Q: What does r²SCAN give for tetragonal Pr₂Co₃RuGe₄ in No. 115 (remark: 4f moments left out)?
A: The maximum local moment m_max is 1.13 μB, the net magnetization is 0.00 T and the magnitude of the spin polarisation of the Fermi-level density of states is 0.00 %.

Q: What does the relaxation of a second structure type (r²SCAN) give for ZrRhSb in F-43m?
A: The ΔEg (DFT, original → ZrBeSi-type structure) is -1.3 eV and the volume change on transformation to the ZrBeSi-type structure is -10.4 %.

Q: What does r²SCAN+U+rVV10 give for knebelite (MnFeSiO₄)?
A: The mean atomic volume is 11.2 Å^3/atom.

Task: estimate the r²SCAN+rVV10 result for trigonal Se in No. 152.
Answer: total magnetic moment per atom 0.00 μB/atom

Q: What does the RPA on a second structure type (on r²SCAN's orbitals) give for CaF2-type NiSi₂?
A: The relative energy of the rutile phase in the random-phase approximation is 350 meV per atom and the absolute RPA energy difference from the rutile structure is 350 meV per atom.

Q: What does HSE06 give for rhombohedral Sr₂Ca(PO₄)₂ in No. 166?
A: The computed minimum direct band gap is 7.58 eV.

Q: What does r²SCAN give for delafossite AgInO2 in R-3m?
A: The ρ is 7.17 g/cm3, the energy relative to competing phases is -31 meV per atom and the cohesive energy is 3.98 eV/atom.

Task: estimate the HSEsol result for orthorhombic CdAsP in No. 33.
Answer: mean atomic volume 24.5 Å^3/atom

Q: What does HSE06 give for chalcopyrite CuGaS₂?
A: The computed band gap is 2.14 eV.
Experimentally, it has a band gap of 2.49 eV.

Q: What does diffusion Monte Carlo on cohesion (with LDA's fixed nodes, against r²SCAN) give for Na2S in P63/mmc?
A: The DMC correction to the cohesive energy is 0.02 eV/atom.

Q: What does r²SCAN give for the (110) facet of cubic Sc₃HgN in No. 221?
A: The specific surface energy is 1.82 J m⁻².

Task: estimate the r²SCAN+rVV10 result for the (0001) facet of rhombohedral InAsTe₃ in No. 160.
Answer: specific surface energy 0.18 J m⁻²